Computed values

monoclinic VPt$_{4}$S$_{3}$Se$_{7}$ (No. 8), Bi substituting for Pt (site 4 of 4), 25% Bi by PBEsol+DMFT => largest long-lived d-shell local moment in the paramagnetic state 1.805 μB, maximum equal-time d-shell moment 2.345 μB
rhombohedral BiAlO$_{3}$, Fe substituting for Al, 1 in 8 by PBEsol+DMFT => largest long-lived d-shell local moment in the paramagnetic state 4.695 μB, maximum equal-time d-shell moment 4.722 μB